DFT results

Q: What does RPBE on rescaled r2SCAN geometries give for (100) cleavage with As replacing Mo atoms at the fracture plane in cubic Mo (molybdenum) (space group Im$\bar{3}$m, #229) (arsenic sheet concentration 2.52/nm², equivalent to 1 in every 4 primitive planar cells, neutral supercell, split at an interlayer distance of 1.58 Å) (remark: not checked against measurements; may be of another magnetic state)?
A: The change in the rigid work of separation per As atom (from the pure crystal's) is -2.56 eV, the peak traction (in rigid separation, estimated at r2SCAN's peak opening) is 32.7 GPa and the relative change in the peak traction (from the pure crystal's, estimated at r2SCAN's peak opening) is -12.0 %.